DFT results

With HSE06, we obtain for tetragonal Ba4 Hf3 O10 (I4/mmm, tetragonal) a net magnetic moment μ of 0.00 μ_B/atom.